Calculated properties

When a neutral gallium vacancy (VGa) in hexagonal GaRuY (P-6m2) (36 atoms per supercell) is calculated with r²SCAN, the mean radial displacement of the defect's first coordination shell (positive outward) is -0.011 angstrom and the maximum host-atom displacement is 0.178 angstrom.
When orthorhombic AlNY3 (Cmcm) is calculated with r²SCAN, the unit cell dimension a is 3.600 angstrom, the b lattice parameter is 12.72 angstrom and the length of lattice vector c is 9.642 angstrom.
When the (010) surface plane of monoclinic Ag3Al5 (Cm) (film 5.8 angstroms in thickness) is calculated with PBEsol, the E_surf is 1.07 J m-2.
We ran HSE12s on a freestanding sheet of InS3Sc and found that its calculated largest gap near EF is 3.153 eV and its calculated gap between the highest occupied and lowest unoccupied levels is 3.153 eV.
When the (110) surface plane of orthorhombic Co4NiPd (Amm2) (film 5.4 angstroms in thickness) is calculated with r²SCAN, the net magnetization is 1.48 μB per atom.
When the (001) surface plane of cubic Se8SiTa4 (F-43m) (film 10.3 angstroms in thickness) is calculated with LDA (remark: doubtful: the gap is so narrow that the bands may be crossed or inverted), the calculated band gap is 0.11 eV.
When a substitutional silver impurity (AgSi) in BC8 elemental silicon (substituted fraction x = 1/64) is calculated with LDA (remark: doubtful: it includes the strain energy of another functional's geometry), the ΔE_sub is 1.11 eV.
When trigonal HfMo2S6 (P-31m) is calculated with rev-vdW-DF2, the formation enthalpy is -1.02 eV per atom.
We ran CHGNet 0.3.0 (machine-learned potential) on monoclinic ClFeO2Sr (C2/m) (remark: not the ground state) and found that its bulk modulus K is 48 GPa.
When the (001) surface plane of tetragonal Sb2Zn (P4_32_12) (film 10.5 angstroms in thickness) is calculated with HSE06, the E_vac − E_CBM is 3.41 eV.
We ran HSE06 on monoclinic Al3C3Ga (Pm) and found that its median energy of optical transitions is 6.652 eV.
We ran PET-OMat-S+D3(BJ) (machine-learned potential) on the (001) surface of CsYbI3 (Pnma) (4.2 Å film) and found that its E_surf is 0.25 J m-2.
We ran PBEsol on Pb substituting for Cu in chalcopyrite CuGaTe2 (I-42d) (under +2% of biaxial strain in the (001) plane, 1 in 8) and found that its calculated gap between the highest occupied and lowest unoccupied levels is 0.000 eV.
We ran MS-PBEl on Ti2PdN (R-3m) (remark: doubtful: the average over energy may be far from the value at the Fermi level itself, and can even change the other way) and found that its DOS near EF (about ±0.4 eV) is 0.613 states/eV per atom.
We ran PET-OMAD-S (machine-learned potential) on the (100) surface plane of tetragonal AlBaMgPt2 (I-4m2) (film 8.6 angstroms in thickness) and found that its E_surf is 0.94 J m-2.
When rhenium at the silicon position (ReSi) in 1T-silicon ditelluride (substituted fraction x = 1/9) is calculated with r²SCAN+rVV10, the unit cell dimension a is 3.824 angstrom, the length of lattice vector c is 6.611 angstrom, the average distance from the dopant site to its 6 nearest neighbors is 2.661 angstrom and the relative change in mean atomic volume is -0.570 %.